First-principles data

We ran MACE-MPA-0 (machine-learned potential) on CuInSiTe<sub>4</sub> [No. 82] and found that its G<sub>H</sub> is 14.17 GPa, its Young's modulus (Voigt–Reuss–Hill average) is 36.28 GPa, its elastic stiffness coefficient c<sub>11</sub> is 38.39 GPa, its elastic stiffness coefficient c<sub>12</sub> is 16.56 GPa, its elastic stiffness coefficient c<sub>13</sub> is 24.42 GPa and its elastic stiffness coefficient c<sub>33</sub> is 43.82 GPa.

We ran LDA on Cs<sub>2</sub>InCl<sub>5</sub> [No. 123] and found that its E<sub>f</sub> is -1.85 eV atom⁻¹.